First-principles data

The reaction I* + H* → HI(g) (recombinative desorption) at facing atoms of two dimer rows (Ge-I and Sn-H) on Ge(001)-(2×1), bare except at the reaction site (periodic surface cell, 2.56 nm²) was studied in r2SCAN+rVV10, where its zero-point correction to ΔE_rxn, to the separated products equals -0.05 eV.
Within r2SCAN+rVV10, the reaction WF5* → WF4* + F* (further dissociation; following WF6 → WF5* + F*; the grafted W is bonded to two O of the surface) on bare m-HfO2(-111) (periodic surface cell, 1.31 nm²) is found to have a zero-point correction to ΔE_rxn of 0.00 eV.
Within r2SCAN+rVV10, the reaction Si-O + H2 → Si-H + H-O of one molecule with one Si-O bond in non-crystalline ZrSiO4 (for one 1.61 Å Si–O bond chosen for a low-energy transition state, attacked Si bonded to 4 O, leaving O bonded to 1 Si and 1 Zr with a bond angle of 126°) (remark: a learned potential made the glass; the attacked bond doesn't fully break) is found to have a zero-point energy correction to the reaction energy (relative to the free gas and the empty glass) of 0.25 eV.
The reaction Si-O + HF → Si-F + H-O of one molecule with one Si-O bond in non-crystalline La2Si2O7 (at one 1.63 Å bond between the attacked Si (bonded to 4 O) and the leaving O (bonded to 1 Si and 2 La, at 94° and 133° to the bond), selected for its low transition state) was studied in r2SCAN+rVV10 (remark: a learned potential made the glass; other bonds change too; the molecule splits at another bond first; the attacked bond doesn't fully break), where its zero-point energy correction to the reaction energy (relative to the free gas and the empty glass) equals 0.11 eV.
Within r2SCAN+rVV10, the ligand transfer F* + BCl3 → Cl* + BFCl2, which hands Cl to a top Ga atom (originally bonded to 3 F and 2 O) on fluorinated beta-Ga2O3(010), 11.6 F/nm² (1.37 nm^2 surface supercell) (remark: the ligand ends on another atom; the surface is metastable, as it has a lower form) is found to have a reaction ZPE change, ΔZPE_rxn (separated products minus separated reactants) of 0.02 eV.
Within r2SCAN+rVV10, the reaction Si-N + HCl → Si-Cl + H-N of one molecule with one Si-N bond in amorphous Hf2Si2O5N2 (at one 1.7 Å bond picked as typical, with the attacked Si bonded to 2 O and 2 N, and the leaving N to 3 Si at angles of 122° and 123° to the bond) (remark: a learned potential made the glass; other bonds change too; the molecule splits at another bond first) is found to have a zero-point energy correction to the reaction energy (relative to the free gas and the empty glass) of 0.15 eV.
The reaction La-O + HBr → La-Br + H-O of one molecule with one La-O bond in non-crystalline La2O3 (one 2.53 Å bond, chosen for its low-lying saddle point, between the attacked La (bonded to 6 O) and the leaving O (bonded to 4 La, at 98°, 106° and 139° to the bond)) was studied in r2SCAN+rVV10 (remark: a learned potential made the glass; other bonds change too; the molecule falls apart with no barrier; the attacked bond doesn't fully break; includes a lasting rearrangement of the glass), where its zero-point energy correction to the reaction energy (relative to the free gas and the empty glass) equals 0.16 eV.
The reaction B-N + H2S → B-SH + H-N of one molecule with one B-N bond in amorphous sp²-bonded BN (at one 1.48 Å bond picked for a low transition state and for a low product, with the attacked B bonded to 3 N, and the leaving N to 3 B at angles of 102° and 143° to the bond) was studied in r2SCAN+rVV10 (remark: the glass is a bond-switching model; other bonds change too), where its zero-point energy correction to the reaction energy (relative to the free gas and the empty glass) equals 0.20 eV.
Within r2SCAN+rVV10, the reaction I* + H* → HI(g) (recombinative desorption) at facing atoms of two dimer rows (Ge-I and Ge-H) on otherwise hydrogen-terminated Ge(001) 2x1 surface (periodic surface cell, 2.56 nm²) is found to have a zero-point correction to ΔE_rxn, to the separated products of -0.08 eV.
The reaction Al-O + HF → Al-F + H-O of one molecule with one Al-O bond in non-crystalline MgAl2O4 (at one 1.76 Å bond between the attacked Al (bonded to 4 O) and the leaving O (bonded to 2 Al and 1 Mg, at 109° and 151° to the bond), selected for its low transition state) was studied in r2SCAN+rVV10 (remark: a learned potential made the glass; other bonds change too; the attacked bond doesn't fully break), where its zero-point energy correction to the reaction energy (relative to the free gas and the empty glass) equals 0.10 eV.
Within r2SCAN+rVV10, the reaction O-H* + O-Mn(iPr-amd)* → (O)2Mn* + HiPr-amd (later ligand exchange; following O-H* + Mn(iPr-amd)2 → O-Mn(iPr-amd)* + HiPr-amd; the grafted Mn is bonded to one O and one OH of the surface; iPr-amd = N,N'-diisopropylacetamidinato) on amorphous SiO2 with 4.1 OH groups per square nanometer (periodic surface cell, 1.45 nm²) (remark: a second program differs on some of this step's energies; one patch of a glass that a learned potential made) is found to have a zero-point correction to ΔE_rxn, to the separated products of 0.03 eV.
Within r2SCAN+rVV10, the ligand transfer F* + HI → I* + HF, which hands I to a top Ga atom (originally bonded to 5 F) on GaF3(01-12), fivefold site (2.01 nm^2 surface supercell) (remark: the product has a lower form) is found to have a reaction ZPE change, ΔZPE_rxn (separated products minus separated reactants) of 0.05 eV.
Within r2SCAN+rVV10, the etch step (*N)2(*NH)Sn(NH2) + HCl(g) → (*N)2(*NH)SnCl + NH3(g) (HCl replacing NH2; Sn in place of the reacting Si atom) on β-Si3N4(0001) with NH2 and NH coverages of 6.0 and 6.0 nm⁻² (supercell cross-section 1.50 nm²) is found to have a zero-point correction ΔE_ZPE to the energy of reaction from isolated reactants to isolated products of 0.08 eV.
Within r2SCAN+rVV10, the reaction Ta-N + HBr → Ta-Br + H-N of one molecule with one Ta-N bond in non-crystalline Ta3N5 (for a single typical 2.04 Å bond, target Ta 5-fold coordinated by N, leaving N 4-fold by Ta at 97°, 98° and 140° to the bond) (remark: a learned potential made the glass; other bonds change too; the molecule splits at another bond first; the attacked bond doesn't fully break) is found to have a zero-point energy correction to the reaction energy (relative to the free gas and the empty glass) of 0.15 eV.
Within r2SCAN+rVV10, the reaction Al(CH3)2* + H* → AlCH3* + CH4(g) (elimination from an adsorbed fragment; the group's CH3 leaves with the other site's H) at two bonded surface atoms (Al-H and N-Al(CH3)2) on (10-10)-oriented AlN surface, otherwise free of adsorbates (slab area 1.23 nm² per cell) (remark: the surface rearranged as it relaxed) is found to have a zero-point energy correction to ΔE, products separated of 0.03 eV.
The reaction AlMe2* → AlMe* + Me* (further dissociation; following AlMe3 → AlMe2* + Me*; the grafted Al is bonded to three O of the surface) on bare α-Al2O3(0001) (1.37 nm² cell) was studied in r2SCAN+rVV10 (remark: other bonds change too), where its zero-point correction to ΔE_rxn equals 0.01 eV.